compound	symmetry	theory	shortest W–X distance (X any atom) [Å]
monoclinic tungsten diarsenide (WAs2)	C2/m, No. 12	r2SCAN meta-GGA	2.584